Simulation summary

BiTe₂ (bismuth telluride) [C2/m], two-dimensional crystal, 2 monolayers
functional: PBEsol+D3(BJ)
electron effective mass: 0.30 mₑ

K₃RbGe₂I₈ [Amm2]
functional: PBEsol
remark: doubtful: it relaxed to a cell whose proportions differ from the given one's by over 8%
electron effective mass: 0.13 mₑ

Mg₂SnGeN₄ [Pc]
functional: r2SCAN+rVV10
electron effective mass: 0.22 mₑ

Cr₂AlInSe₆ (chromium aluminum indium selenide) [Cm]
functional: rev-vdW-DF2
electron effective mass: 0.77 mₑ